According to r2SCAN, TiRu2RhAl2 (P4mm) has a ρ(300 K) of 8.3 μΩ-cm.
According to PBEsol, ScNi4Au (F-43m, cubic) (uniaxially strained by +3.6% along [111], zero transverse strain) (remark: without LO-TO splitting) has an ω_max(Γ) of 348 1/cm.
According to evGW0@PBEsol, V4Co4SiGe3 (P-43m) (at 16 GPa) has a calculated VBM–CBM gap of 0.99 eV.
At the r2SCAN level, In2Al2P3As (R3m) (+1% uniaxial strain along [0001]) shows a mean ε_trans of -0.216 %.
At the MACE-MPA-0 (machine-learned potential) level, MgCd2Bi2 (P-3m1, trigonal) (remark: without LO-TO splitting) shows an ω_max(Γ) of 136 1/cm.
At the PBEsol level, MgS (R3m) shows a calculated VBM–CBM gap of 3.32 eV.
At the HISS level, Mg2La3In (Cmmm, orthorhombic) shows a calculated VBM–CBM gap of 0.00 eV.
According to r²SCAN+rVV10, CuGaSn (F-43m, cubic) has a DOS within ~0.2 eV of EF of 0.327 states/eV per atom, a mean carrier speed at the Fermi energy of 11.85 10⁵ m/s, a direction-averaged Drude plasma frequency of 8.149 eV and an orientation-averaged ρλ product of 9.371 10⁻¹⁶ Ω m².